Calculated properties

Ir(CH$_2$CHCH$_2$)$_2$(CH$_2$CCH$_2$) adsorbed on the Ir(111) surface precovered with 5.0 × 10^14 CH$_3$C/cm², simulation cell of 1.61 nm² in the surface plane; rev-vdW-DF2; shortest bond from adsorbate Ir to surface Ir 2.59 Å; shortest adsorbate-to-substrate C–Ir bond distance 2.12 Å; maximum Ir–C bond distance in the adsorbate 2.17 Å; length of the longest C-C bond within the adsorbed species 1.50 Å